First-principles data

At the RPBE//rev-vdW-DF2 level, the SiO(a) → O(a) + Si(a) dissociation step on the Si-terminated (112) facet of tetragonal MoSi2 (remark: not checked against measurements; the surface itself rearranges) shows a ΔrE for separately adsorbed species of 0.17 eV.

According to optB88-vdW//r2SCAN+rVV10, the reaction O-H* + WF6 → O-WF5* + HF at a full inhibitor layer of bis(dimethylamino)dimethylsilane (bound by SiMe2(NMe2)2 + H* → SiC4H12N* + C2H7N; 1.8 per nm²) on amorphous Al2O3 surface with an OH density of 7.2 nm⁻² (A = 1.11 nm² per cell) (remark: not checked against measurements; one patch of a glass that a learned potential made; the slab has a lower form) has an adsorbed-product state energy with respect to the isolated reactants of -0.67 eV and a reaction energy from the separated reactants to the separated products of -1.06 eV.

At the rev-vdW-DF2//r2SCAN+rVV10 level, the reaction [C6H6N]* + Hf(OtBu)4 → OtBu* + [C6H6N]Hf(OtBu)3 (Hf(OtBu)4 = tetrakis(tert-butoxo)hafnium) at a full inhibitor layer of aniline (bound by aniline + OH* → C6H6N* + H2O; 4.2 per nm²), less one molecule per cell, on amorphous HfO2 surface with an OH density of 6.7 nm⁻² (A = 1.19 nm² per cell) (remark: not checked against measurements; one patch of a glass that a learned potential made) shows an adsorbed-product state energy with respect to the isolated reactants of 1.03 eV and a reaction energy from the separated reactants to the separated products of 0.19 eV.

At the optB88-vdW//rev-vdW-DF2 level, H atom transfer from adsorbed CH3CNCH2 to the Al-terminated θ-CuAl2(001) surface, leaving CH2CNCH2* (remark: not checked against measurements; the surface itself rearranges) shows a ΔrE for separately adsorbed species of -0.06 eV.

According to rev-vdW-DF2//r2SCAN+rVV10, the reaction HfCl4 → HfCl3* + Cl* at a full inhibitor layer of (dimethylamino)trimethylsilane (bound by SiMe3(NMe2) + H* → SiC3H9* + C2H7N; 3.4 per nm²) on amorphous InGaZnO4 surface with an OH density of 6.9 nm⁻² (A = 1.16 nm² per cell) (remark: not checked against measurements; one patch of a glass that a learned potential made; the slab has a lower form) has an adsorbed-product state energy with respect to the isolated reactants of 0.88 eV.

At the r2SCAN+rVV10//rev-vdW-DF2 level, the reaction Ru(C2H4)* → Ru* + C2H4* on Ru(10-11) (remark: this method puts whole depositions too far uphill) shows a ΔrE for separately adsorbed species of -0.11 eV.

At the rev-vdW-DF2 level, ligand dissociation Al(CH2CHCH2)(N(CH3)2)* → Al(CH2CHCH2)* + N(CH3)2* on the Al/Ir-terminated (110) facet of IrAl (remark: this method puts whole depositions too far uphill) shows a ΔrE for separately adsorbed species of 0.65 eV.

At the optB88-vdW//rev-vdW-DF2 level, splitting of CH2OH* into co-products CH2* and OH* on the (111) face of molybdenum (remark: not checked against measurements) shows a ΔrE for separately adsorbed species of -1.31 eV.

According to RPBE//rev-vdW-DF2, SiHCl* ⟶ SiCl* + H* at the Ni-terminated (100) facet of δ-phase Ni2Si (lattice constants b < a < c) (remark: not checked against measurements) has a ΔrE for separately adsorbed species of -0.11 eV.

At the r2SCAN+rVV10 level, the reaction Si-H* + PH2(tBu) → Si-PH(tBu)* + H2 (PH2(tBu) = (tert-butyl)phosphine) on H-passivated Si(100)-2×1 with each dimer atom bonded to one H (A = 1.18 nm² per cell) (remark: not checked against measurements; the gaseous product is hardly bound there) shows an adsorbed-product state energy with respect to the isolated reactants of -0.04 eV.

According to rev-vdW-DF2, the ligand-dissociation step W(cyclo[CCHCHCHCH])* ⟶ W* + cyclo[CCHCHCHCH]* at the W(110) surface (remark: this method puts whole depositions too far uphill) has a ΔrE for separately adsorbed species of 0.05 eV.

At the rev-vdW-DF2 level, cleavage of chlorine from surface-bound CH3Cl, with CH3 and Cl both staying adsorbed, on C54-TiSi2(111) terminated by silicon (remark: not checked against measurements) shows a ΔrE for separately adsorbed species of -1.27 eV.